Simulation summary

1. Co monomer on Ta(110) with a quarter of the first-layer atoms replaced by Pt: PBEsol (remark: not checked against measurements; may be too low, as the atom has already sunk at this saddle; the added element's arrangement is assumed) E_exch, barrier for swapping with a top-layer atom 0.657 eV